- SrGe₂O₅ [P-1]: DFT-r2SCAN average electron effective mass 0.34 m_e